Cr₂ScRb₄F₁₂ (space group Imma) | r2SCAN+U | formation energy: -3.30 eV/atom
Sc2WB6 (space group P63/mmc) | PBE | formation energy: -0.81 eV/atom
Be₂Li₈Rb₂O₇ (space group Cm) | PBE | formation energy: -1.86 eV/atom
Cu₄AgLuS₄ (space group P2/c) | HSE06 | formation energy: -0.75 eV/atom
Zr₂PTe₂ (space group R-3m) | r2SCAN+rVV10 | formation energy: -1.29 eV/atom
MgTmLa₂ (space group P4/mmm) | PBE | formation energy: 0.01 eV/atom
Mo₂ThSi₂C (space group P4/mmm) | r²SCAN | formation energy: -0.55 eV/atom
FeMn₂LiC (space group P4/mmm) | r²SCAN | formation energy: 0.07 eV/atom
PbCaNa₂O₄ (space group P2/c) | r²SCAN | formation energy: -1.92 eV/atom
BaSb (space group C2/m) | r2SCAN+rVV10 | formation energy: -1.18 eV/atom
HgZr₂Ge₂Te₂ (space group I4/mmm) | r²SCAN | formation energy: -0.75 eV/atom
PbV₃O₁₀P (space group P1) | r2SCAN+U | formation energy: -2.33 eV/atom
B2 RuV | PBE | formation energy: -0.23 eV/atom
CdBiO₂Cl (space group P2₁/m) | r²SCAN | formation energy: -1.35 eV/atom
AlInF₄ (space group C2) | PBE | formation energy: -2.86 eV/atom
FeMn₃Sb₄ (space group P-3m1) | r²SCAN | formation energy: -0.14 eV/atom
Co₈P (space group Cmmm) | r²SCAN | formation energy: -0.03 eV/atom
Ni₂Ag₃O₄ (space group P6₃/mmc) | r²SCAN | formation energy: -0.69 eV/atom
Fe2UO6 (space group P21/c) | r²SCAN | formation energy: -2.33 eV/atom
Be₂RbF₅ (space group P321) | r²SCAN | formation energy: -3.44 eV/atom
Ge₄AsTe₅ (space group Imm2) | r2SCAN+rVV10 | formation energy: -0.02 eV/atom
CaBaSi (space group P4/nmm) | PBE | formation energy: -0.43 eV/atom
pyrite FeS₂, spin-paired calculation | r²SCAN | formation energy: -0.51 eV/atom [experiment: FeS2 (Pa-3): formation enthalpy -0.6146 eV/atom (298 K)]
Fe₂Li₃O₅ (space group C2/m) | r2SCAN+U | formation energy: -1.88 eV/atom